DFT results

With DFT (PBE), we obtain for orthorhombic MoHfSi (Pnma, orthorhombic) an energy of formation of -0.70 eV/atom.
With GFN1-xTB (tight binding), we obtain for a nanosheet of Mo₂WS₄TeSe (biaxial in-plane strain ε = +3%) an energy relative to the unstrained cell of 16.84 meV/atom and a mean in-plane stress, positive in tension of 2.750 N/m.
With r2SCAN meta-GGA, we obtain for orthorhombic Sn₂ScKO₆ (Amm2, orthorhombic) a lattice constant a of 8.048 Å, a lattice constant b of 5.641 Å, a lattice constant c of 5.851 Å, a density of 5.219 g/cm³, a mean distance to the nearest neighbour of 2.094 Å and a shortest distance from Sc to its first shell of neighbours of 2.013 Å.
With r2SCAN meta-GGA, we obtain for trigonal AlGa₂SbAs₂ (P3m1, trigonal) a lowest optical phonon at the zone centre (negative if imaginary) of 51.86 cm⁻¹.
Calculations on tetragonal ordered Sn₀.₂Si₀.₃Ge₀.₅ (I4̄m2, tetragonal) (under biaxial strain of +3% in the (100) plane) with LAK yield an energy relative to the unstrained cell of 21.21 meV/atom and a mean in-plane stress, positive in tension of 4.186 GPa.
With PET-OMAD-S (machine-learned potential), we obtain for cubic GaK₂BO₄ (F4̄3m, cubic) (at p = 7.5 GPa) a lowest optical phonon at the zone centre (negative if imaginary) of -241.5 cm⁻¹.
Calculations on orthorhombic Sn₂PbBaO₆ (Amm2, orthorhombic) with HSE06@PBE yield a calculated smallest direct gap of 2.886 eV.
Calculations on rhombohedral SrK₂C₂O₆ (R3̄m, rhombohedral) with MACE-MPA-0 (machine-learned potential) yield an energy of formation of -2.18 eV/atom.
With MACE-MPA-0 (machine-learned potential), we obtain for rhombohedral WZnO₃ (R3̄c, rhombohedral) (remark: doubtful: it relaxed to a cell whose proportions differ from the given one's by over 8%) a lowest optical phonon at the zone centre (negative if imaginary) of -72.64 cm⁻¹.
Calculations on PbO-type FeTe with r2SCAN+rVV10 (remark: doubtful; without LO-TO splitting) yield a top optical phonon of 265 cm-1.
With PBE+D4, we obtain for GaAlO3 (R3m) (-1% biaxial strain in the (0001) plane) a volume of 9.7 Å³/atom.
Calculations on monoclinic FeCd₂AgTe₄ (Cm, monoclinic) (under biaxial strain of +1% in the (001) plane) with DFT (PBE) yield a longest distance from Te to its first shell of neighbours of 2.886 Å and a strain normal to the (001) plane of -1.228 %.
With DFT (PBEsol), we obtain for SnGeSi12 (R3m) (+1.5% biaxial strain in the (0001) plane, other dimensions held) a mean distance to the nearest neighbour of 2.383 Å, a shortest distance from Sn to its first shell of neighbours of 2.515 Å and a longest distance from Sn to its first shell of neighbours of 2.601 Å.
With DFT (PBEsol), we obtain for hexagonal ordered Pt₂Ge₀.₅Si₀.₅ (P6̄m2, hexagonal) an energy of formation of -0.36 eV/atom.
Calculations on cubic ordered Mg₀.₅Zn₀.₅Ir₂O₄ (F4̄3m, cubic) with DFT (PBEsol) (remark: doubtful) yield a volume of 11.5 Å³/atom.
With revPBE, we obtain for a nanosheet of ordered W₀.₅Mo₀.₅Se₂ (+2.25% uniaxial strain along the shortest lattice vector, other dimensions fixed) a hole mass (harmonic mean over directions) of 0.513 m_e.